| Formula | Space group | Case | Theory | Remark | Surface energy γ [J m-2] | measured |
|---|---|---|---|---|---|---|
| 3C-GaP(110) slab | - | film thickness 11.7 Å | DFT (PBE) | - | 0.8 | surface energy = 1.5 J/m² (single crystal, (110) face, indentation bend fracture) |
| HfW(110) slab | No. 221 | film thickness 14.0 Å | MACE-MPA-0 (machine-learned potential) | - | 2.2 | - |
| TiNbCu2(110) slab | No. 99 | film thickness 4.4 Å | r2SCAN meta-GGA | - | 2.0 | - |
| PdAu3(100) slab | No. 139 | film thickness 8.1 Å | LDA (VWN) | doubtful: it includes the strain energy of another functional's geometry | 1.6 | - |
| Al5P3Sb2(11-20) slab | No. 160 | film thickness 8.2 Å | optB88-vdW | doubtful: it includes the strain energy of another functional's geometry | 0.8 | - |
| B2NP(11-20) slab | No. 160 | film thickness 7.3 Å | MACE-MPA-0 (machine-learned potential) | - | 0.7 | - |
| rock salt LuS(001) slab | - | film thickness 10.6 Å | DFT (PBEsol) | - | 0.7 | - |
| Mg2Sn(10-10) slab | No. 189 | film thickness 19.4 Å | AM05 | doubtful: it includes the strain energy of another functional's geometry | 0.7 | - |
| L10 AuCu | P4/mmm | (110) surface, 12.3 Å film | PET-OMAD-S (machine-learned potential) | - | 1.4 | - |
| HfZrSi4 | Pmma | (100) surface, 3.7 Å film | MACE-MPA-0 (machine-learned potential) | - | 1.6 | - |
| Sb3In2(10-11) slab | No. 164 | film thickness 14.3 Å | DFT (PBE) | - | 0.2 | - |
| wurtzite AlP(11-20) slab | - | film thickness 5.8 Å | DFT (PBEsol) | - | 1.0 | - |
| fcc Cu(110) slab | - | film thickness 5.1 Å | AM05 | doubtful: it includes the strain energy of another functional's geometry | 1.9 | Cu (Fm-3m): mean surface energy = 1.7 J/m² (approximate, solid-vapour) |
| Zr2TiN3(10-10) slab | No. 164 | film thickness 8.2 Å | DFT (PBE) | doubtful: it includes the strain energy of another functional's geometry | 2.7 | - |
| anti-CdI2-type Ti2O(10-10) slab | No. 164 | film thickness 7.7 Å | DFT (PBE) | - | 2.6 | - |
| RuCoAl2 | P4/mmm | (110) surface, 4.1 Å film | DFT (PBEsol) | - | 2.6 | - |